| crystal | symmetry | system | theory | result |
|---|---|---|---|---|
| TiAl3 | P4/mmm | on the lattice of CoAl3 | LDA | density of states within about 0.2 eV of the Fermi level 0.698 states/eV per atom |
| SnAu2Y | Fm-3m | - | LAK | density of states within about 0.2 eV of the Fermi level 0.352 states/eV per atom; mean Fermi velocity 10.08 10⁵ m/s |